Cr(CO)₆ adsorbed on the clean W(110) surface, coverage 0.88 × 10¹⁴ cm⁻², molecular state by rev-vdW-DF2 (remark: at best metastable, as a reacted form is lower in r2SCAN+rVV10) => shortest C_ads–W_surf bond distance 2.13 Å
Al(CH3CH(CH2)CH3)Cl2 adsorbed on Al/Sc-terminated Al3Sc(111) by r²SCAN+rVV10//rev-vdW-DF2 (remark: the same calculation in rev-vdW-DF2 missed its lab check on binding energies) => free energy of adsorption with harmonic vibrational contributions at 200 °C and 10 Pa -0.60 eV, free energy of adsorption with harmonic vibrational contributions at 300 °C and 10 Pa -0.32 eV, free energy of adsorption with harmonic vibrational contributions at 400 °C and 10 Pa -0.05 eV
monoclinic HfO2(010) between TiN(001) electrodes, O atom (bonded to 2 Hf at 1.97 to 2.10 Å and 1 Ti at 2.08 Å; 3.0 Å from the defect's centre; 2.0 Å into the monoclinic HfO2(010) from the electrode's outer plane) at interstitial F (2.0 Å into the monoclinic HfO2(010) from the electrode's outer plane) in a stack by r²SCAN ΔSCF (remark: atoms' shifts narrowly missed their lab check; one small model of the interface; the stack has a lower, rebuilt form; includes a wider rearrangement of the stack; atoms move off their sites; the shift's zero is unsure by a few tenths of an eV) => O 1s XPS chemical shift relative to the average binding energy 3–5.5 Å from the metal electrode in defect-free monoclinic HfO₂(010) -0.54 eV
RuCp2 adsorbed on AlN(0001), with NH2 on three in four of the top Al atoms and NH3 on the rest, coverage 1.00 × 10¹⁴ cm⁻², molecular state by r²SCAN+rVV10 (remark: the slab has an unscreened polarization field) => net QTAIM charge of the adsorbate -0.01 e, ΔE_vac on adsorption 0.13 eV
Au2InGa2 [P63/mmc] by PBEsol + Boltzmann transport (remark: the same calculation in r2SCAN missed its lab check) => a-axis phonon-limited resistivity at 673 K 22.7 μΩ cm, phonon-limited electrical resistivity along c at 673 K 48.5 μΩ cm, average electrical resistivity over crystal directions at 673 K, phonon scattering only 27.6 μΩ cm
uncovered (110) face of tantalum, O atom (in C8H10O2Ru; bonded to C, and to 3 Ta of the surface; one of 2 alike) of the adsorbed product of the step Ru(dmbd)(CO)3 → Ru(dmbd)(CO)2* + CO* (dmbd = 2,3-dimethylbutadiene), surface concentration Γ = 0.81 nm⁻² by r²SCAN ΔSCF on r²SCAN+rVV10 geometries (remark: not checked against measurements; the product may have lower forms) => vacuum-referenced O 1s BE shift (WF of the adsorbate-free surface added) from O bound to C in Ru(DMBD)(CO)₃ vapor -2.14 eV, initial-state part of the O 1s shift (relative to O bonded to C in gaseous Ru(dmbd)(CO)3, after adding the adsorbate-free surface's work function) 0.91 eV, final-state (screening) part of the O 1s shift (relative to O bonded to C in gaseous Ru(dmbd)(CO)3, after adding the adsorbate-free surface's work function) -3.05 eV
In-Ga-Zn oxide (amorphous, 2:1:1 metal atomic ratio), O atom (bonded to 4 In; 3.02 Å from the defect) at interstitial H (charge +1; as a hydroxyl; nearest metals Zn at 2.5 Å, In at 2.6 Å, In at 2.7 Å, In at 2.9 Å and In at 3.2 Å) by LAK on r²SCAN geometries (remark: such values missed their lab check; a learned potential made the glass) => nuclear quadrupole coupling constant C_Q of ¹⁷O 2.44 MHz
H interstitial in amorphous In-Ga-Zn-O (In:Ga:Zn = 1:3:6), mean value for oxygen positions surrounded by 1 In, 1 Ga and 1 Zn by r2SCAN (remark: a learned potential made the glass; not checked against measurements) => energy relative to the average O site, charge +1 -0.13 eV
CCl₂Br⁺ formation from gas-phase CCl₃Br (e⁻ + CCl₃Br → CCl₂Br⁺ + Cl + 2e⁻) by CCSD(T)//ωB97X-D3(BJ) => reaction threshold energy from thermochemistry at 0 K 10.88 eV
F on O's site in amorphous InGaZnO4 of low density (4.75 g/cm³), at an O site originally bonded to Zn at 2.06 Å, In at 2.07 Å, In at 2.09 Å by HSE06 (remark: a learned potential made the glass; not checked against measurements; one site in one model) => O vacancy filling energy relative to ½F₂ (q = 0 empty, q = +1 filled, EF at the CBM, negative if exothermic) -3.19 eV, O vacancy filling energy relative to ½F₂ (q = +2 empty, q = +1 filled, EF at the CBM, negative if exothermic) -4.44 eV
gaseous SiCl(OH)2⁻, singlet, anion of: chlorodihydroxosilicon by ωB97X-D3(BJ) => Si partial atomic charge (Hirshfeld) -0.02 e, Cl partial atomic charge (Hirshfeld) -0.42 e, algebraically smallest sum of Hirshfeld atomic charges over one hydroxo ligand -0.29 e, maximum Hirshfeld charge among the hydroxo ligands -0.27 e
isolated neutral Na–Zr atom pair, pair potential normalized to the Coulomb repulsion of the bare nuclei, lowest electronic state obtained by scalar-relativistic r²SCAN (remark: not checked against measurements; r2SCAN's free Zr atom has a configuration that isn't the lowest in CCSD(T)) => Coulomb screening factor for atoms 0.8 Å apart 0.0233, Coulomb screening factor for atoms 0.9 Å apart 0.0172, Coulomb screening factor for atoms 1 Å apart 0.0131, Coulomb screening factor for atoms 1.1 Å apart 0.00999, Coulomb screening factor for atoms 1.2 Å apart 0.00751, Coulomb screening factor for atoms 1.3 Å apart 0.00558
diamond cubic Si [Fd-3m], interstitial Cd, charge +1, spin 1/2, about Td symmetry, nucleus: Si with 4 Si at 2.35 to 2.36 Å, 4.72 Å from the atom with the most spin, mean of 4 alike by HSE06 (remark: this charge is never the stable one; probably depends on the cell's size; the isotropic part lacks core polarization) => ²⁹Si principal hyperfine coupling constant (smallest in magnitude) -17.5 MHz, median-magnitude eigenvalue of A(²⁹Si) -17.5 MHz, ²⁹Si principal hyperfine coupling constant of largest magnitude -18.3 MHz
m-hafnium oxide, Hf-site Ir (Ir_Hf), atoms exchanged with reservoirs of the pure elements by HSE06 (remark: a hybrid suits this metal reservoir poorly; not checked against measurements) => ΔHf (EF = E_VBM + Eg/2) 9.94 eV, most stable charge state with the Fermi level at midgap -1 e, formation energy at the VBM for charge state +3 7.65 eV, formation energy at the VBM for charge state +2 7.71 eV, formation energy at the VBM for charge state +1 8.54 eV, formation energy at the VBM for charge state 0 10.18 eV
In-Ga-Zn oxide (amorphous, 4:2:3 metal atomic ratio), O atom (bonded to 1 In and 2 Ga at 1.81 to 2.10 Å), defect-free, melt-quenched sample 6 by r²SCAN with semicore states (remark: such values missed their lab check; a learned potential made the glass) => nuclear quadrupole coupling constant C_Q of ¹⁷O 5.17 MHz
TiO₂:Al (rutile, 2 Al_Ti + 1 V_O in 8 f.u.), lowest-energy config. found, (100) film, ε_biaxial = +2%, SG P1 by r²SCAN+rVV10 (remark: not checked against measurements) => E(strained) − E(stress-free) 22.6 meV per formula unit, mean in-plane stress σ∥ (tension positive) 5.8 GPa
δ-Ni₂Si(100) slab in which one Si atom 3.5 Å below the Ni-terminated surface is replaced by Ag, lattice constants ordered b < a < c by rev-vdW-DF2 (remark: this method missed its lab check on pure metals; the clean slab may be magnetic) => Ag-for-Si substitution energy vs. solid silver and silicon 2.74 eV
polar orthorhombic Hf₀.₅Zr₀.₅O₂ (space group Pca2₁), biaxially strained (+2%) (001) film, single Hf₁₆Zr₁₆O₆₄ SQS, coherent polarization reversal by exchange of the polar and nonpolar spacer layers by r2SCAN (remark: the same calculation in r2SCAN+rVV10 missed its lab check; real films switch at far lower fields) => homogeneous-switching coercive field from the path's steepest slope, forward 31.1 MV/cm, backward intrinsic coercive field (maximum-slope estimate from the switching path) 30.0 MV/cm
gas-phase dissociative electron attachment e⁻ + InH2Ph → InHPh + H⁻ by CCSD(T)//ωB97X-D3(BJ) (remark: not checked against measurements) => reaction threshold energy from thermochemistry at 0 K 2.34 eV
In-Ga-Zn oxide (amorphous, 5:1:3 metal atomic ratio), Ga atom (bonded to 4 O at 1.79 to 1.93 Å), defect-free, melt-quenched sample 4 by LAK on r²SCAN geometries (remark: such values missed their lab check; a learned potential made the glass) => NQCC C_Q for Ga-71 -20.7 MHz
α-quartz SiO2 [P3221], interstitial N, charge -2, spin 1/2, about C1 symmetry, nucleus: Si with 4 O at 1.68 to 1.74 Å and 1 N at 1.76 Å, 1.76 Å from the atom with the most spin by HSE06 (remark: this charge is never the stable one) => spin density integrated over the atom's Voronoi cell -0.003 electrons, s contribution to the site's PAW-sphere spin magnetisation -0.004 electrons, p-orbital spin population in the atom's PAW sphere -0.001 electrons, atomic d spin population ρd (PAW sphere) 0.004 electrons
[Pb(C₃H₄N₂)(H₂O)₃]²⁺(aq), seesaw, singlet, ligand bound by 1 ring N, protonated at ring N; ligand, in any protonation state: imidazole by ωB97M-V/SMD//B3LYP-D4 with 12 explicit outer waters => sum of IAO charges on the outer-shell water molecules 0.45 e
monoclinic (P21/c) Hf0.5Zr0.5O2 with La on 12.5% of the cation sites, Ti on 6.25% of the cation sites and compensating vacancies on 3.12% of the O sites, stress-free, one quasi-random Hf13Zr13La4Ti2O62 cell by LDA (remark: not checked against measurements) => relative energy with respect to the ferroelectric Pca2_1 phase -2.5 meV per formula unit
reaction TiF₂Cl(g) → TiFCl(g) + F(g) by ωB97M-V//ωB97X-D3(BJ) (remark: not checked against measurements) => ΔE_diss(0 K) 6.17 eV
freestanding ZrO₂ membrane with (101) faces and 8 cation layers, derived from the polar oIII polymorph (Pca2_1), polar axis along c, 1×2 supercell, 1 O²⁻ transferred from the negative to the positive surface per 74 Å² by r²SCAN+rVV10 (remark: not checked against measurements; the k-mesh can miss a band edge) => surface ionization energy at the positive end of the polarization 6.51 eV, ionization energy of the negative polar surface 6.11 eV, electron affinity χ of the positively poled surface 2.75 eV, electron affinity of the negative polar surface 2.35 eV, calculated band gap Eg (counting any surface states) 3.8 eV
In-Ga-Zn oxide (amorphous, 1:1:2 metal atomic ratio), Ga atom (bonded to 4 O at 1.82 to 1.95 Å), defect-free, melt-quenched sample 1 by r2SCAN (remark: such values missed their lab check; a learned potential made the glass) => NQCC C_Q for Ga-71 -21.1 MHz, EFG asymmetry parameter η 0.71
tetragonal rutile tin dioxide, interstitial Mg (Mgᵢ), growth conditions chosen to minimise the dopant's formation energy, Mg chemical potential -3.18 eV referenced to the element by r²SCAN with HSE06 band edges + a hydrogenic model with r²SCAN's band mass (remark: a lower state may be missing; not checked against measurements) => formation energy at the VBM for charge state +1 -0.74 eV, formation energy at the VBM for charge state 0 2.09 eV
amorphous In-Ga-Zn oxide (In:Ga:Zn = 2:2:1), Ga atom (bonded to 4 O at 1.82 to 1.90 Å) (the lower in coupling of 2 such), defect-free, quenched sample 4 by r2SCAN (remark: such values missed their lab check; a learned potential made the glass) => NQCC C_Q for Ga-71 -17.7 MHz, EFG asymmetry parameter η 0.83
reaction Ti(OH)₄(g) + e⁻ → Ti(OH)₃(g) + OH⁻(g) by B2GP-PLYP-D3(BJ)//ωB97X-D3(BJ) (remark: not checked against measurements) => reaction threshold energy from thermochemistry at 0 K 2.79 eV
a free-standing (0001) film of 6 cation layers cut from α (corundum, R-3c) Ga2O3, indexed on a 5.0 × 5.0 × 13.4 Å cell, with 2 H2O taken up on each face per 22 Å² cell by LDA on r²SCAN+rVV10 geometries (remark: not checked against measurements; some molecules are loosely bound and turn easily; sensitive to the arrangement of H) => absolute vacuum-level difference between the two surfaces 0.00 eV
uncovered (110) face of molybdenum, O atom (in C4O4W; bonded to C, and to 3 Mo of the surface) of the adsorbed product of the step W(CO)5* → W(CO)4* + CO* (earlier: W(CO)6 dissociates at its bond to CO), surface concentration Γ = 0.89 nm⁻² by r²SCAN+rVV10 (remark: the product may have lower forms) => length of the O–C bond 1.34 Å, min. O-Mo bond length (to surface) 2.17 Å, longest O–Mo bond length to the surface 2.55 Å, vertical distance above the highest heavy atom of the adsorbate-free surface 1.8 Å
the aqueous equilibrium [La(H2O)9]³⁺ + NH3 ⇌ [La(NH3)(H2O)7]³⁺ + 2 H2O by LC-ωPBE-D3(BJ)/SMD//B3LYP-D4 with no outer waters (remark: the same calculation in ωB97M-V/SMD missed its lab check; the method's mean absolute error on like measurements is 8.8 log units) => log10 of the complex formation constant at 25 °C 1.2